DFT results

compound, symmetry, case, theory, result
CuPt-ordered InGaSb2, R3m, -, r2SCAN, total energy with respect to the C222 structure -231.3 meV atom⁻¹
cubic Mg3ZnO4, Pm-3m, -0.5% uniaxial strain along [110], PBE+U, strain energy 0.270 meV atom⁻¹; longitudinal stress in uniaxial tension (+) or compression (−) -1.319 GPa
PbVS3, Pm-3m, -, LDA, electronic density of states near the Fermi level (within about 0.2 eV) 0.670 states/eV per atom
trigonal CaZn2P2, P-3m1, +3% biaxial strain in the (10-10) plane, WC, computed band gap 0.40 eV